We ran PET-OMat-S (machine-learned potential) on a neutral Se vacancy in rock-salt PbSe in Fm-3m (32-atom cell, Pb-rich) and found that its energy of formation is 1.1 eV. When a neutral N interstitial in B2 NiAl (32-atom supercell, Al-rich conditions) is calculated with optB88-vdW (remark: doubtful: it includes the strain energy of another functional's geometry), the energy of formation is 1.5 eV. We ran MACE-MPA-0 (machine-learned potential) on a neutral O vacancy (site 1 of 3) in GeSi2O6 in C2 (36-atom cell, from the pure elements) and found that its energy of formation is 4.7 eV. When a neutral Zr vacancy in Zr3C2 in R-3c (30-atom supercell, C-rich conditions) is calculated with r2SCAN, the energy of formation is 3.8 eV. We ran PBEsol on a neutral P vacancy (next to 2 In and 4 Y) in Y3InP4 in Pm-3m (32-atom supercell, referenced to the pure elements) and found that its energy of formation is 1.6 eV. When a neutral C vacancy in rhombohedral graphite (C) in R-3m (under -0.75% of biaxial strain in the (0001) plane, 32-atom cell, from the pure elements) is calculated with rev-vdW-DF2, the energy of formation is 7.8 eV. In the lab, C (graphite, P63/mmc) shows a vacancy formation energy of 7 eV (for C). When a neutral P vacancy (site 4 of 5) in Ta2Nb4AsP5 in Cm (36-atom supercell, referenced to the pure elements) is calculated with SevenNet-l3i5 (machine-learned potential), the energy of formation is 3.3 eV. We ran PET-OMat-S (machine-learned potential) on a neutral As vacancy (site 2 of 3) in In3Al2P2As3 in Cm (30-atom supercell, referenced to the pure elements) and found that its energy of formation is 3.4 eV. We ran r2SCAN on neutral antisite As on the Al sublattice in In2AlAs3 in I-4m2 (30-atom supercell, referenced to the pure elements) (remark: doubtful) and found that its energy of formation is 2.4 eV. We ran r2SCAN on a neutral Li interstitial in ordered In0.6Ga0.4As in Cm (30-atom supercell, referenced to the pure elements) (remark: doubtful) and found that its energy of formation is 0.0 eV. When a neutral Hf vacancy (site 1 of 2) in ordered Hf0.75Zr0.25N in Pmmm (32-atom supercell, referenced to the pure elements) is calculated with PET-OMAD-S (machine-learned potential), the energy of formation is 2.5 eV. We ran PBE on a neutral Si vacancy (site 2 of 3) in Si3Ge3N8 in Pm (28-atom cell, from the pure elements) and found that its energy of formation is 11.2 eV. When neutral antisite Cl on the Br sublattice in ordered LiCl0.5Br0.5 in P4/mmm (32-atom supercell, referenced to the pure elements) is calculated with PET-OMat-S+D3(BJ) (machine-learned potential), the energy of formation is -0.6 eV. We ran PBE on a neutral Se vacancy (site 3 of 4) in ordered W0.25Mo0.75Se2 in P-6m2 (36-atom supercell, referenced to the pure elements) (remark: doubtful: it includes the strain energy of another functional's geometry) and found that its energy of formation is 2.5 eV. When a neutral Na vacancy in α-NaAlO2 in R-3m (under +1.2% of biaxial strain in the (0001) plane (on the ordered crystal's own axes), 28-atom cell, from the pure elements) is calculated with PBE, the energy of formation is 3.5 eV. When a neutral Zn vacancy (14-fold site) in ScZn12 in C2/m (26-atom supercell, Zn-rich conditions) is calculated with rev-vdW-DF2 (remark: doubtful: it includes the strain energy of another functional's geometry), the energy of formation is 0.7 eV. When a neutral Au interstitial in L12 PdAu3 (32-atom supercell, Pd-rich conditions) is calculated with PBE, the energy of formation is 4.0 eV. When a neutral Zr vacancy (site 2 of 2) in HfZr2Ti2N5 in Cm (30-atom cell, from the pure elements) is calculated with r2SCAN, the energy of formation is 2.4 eV. When a neutral Hf vacancy (site 2 of 2) in ordered Hf0.75Zr0.25O2 in I-42m (24-atom supercell, referenced to the pure elements) is calculated with PBE, the energy of formation is 16.1 eV. When neutral antisite Si on the Sn sublattice (site 3 of 3) in ordered Sn0.25Si0.75 in R3 (24-atom supercell, Si-rich conditions) is calculated with PET-OMAD-S (machine-learned potential), the energy of formation is 0.4 eV. When a neutral Ge vacancy in beta-Ge3N4 in P63/m (28-atom cell, N-rich) is calculated with PBEsol, the energy of formation is 9.0 eV. We ran PBE+D3(BJ) on a neutral W vacancy in WS2 in P63/mmc (24-atom supercell, W-rich conditions) and found that its energy of formation is 6.5 eV. We ran PET-MAD-S 1.6+D3(BJ) (machine-learned potential) on a neutral Se vacancy in CdZnSSe in P3m1 (36-atom supercell, referenced to the pure elements) and found that its energy of formation is 3.9 eV. When neutral antisite Se on the S sublattice in Hf2SSe2Te in P3m1 (24-atom supercell, referenced to the pure elements) is calculated with PBE+D3(BJ), the energy of formation is 0.5 eV.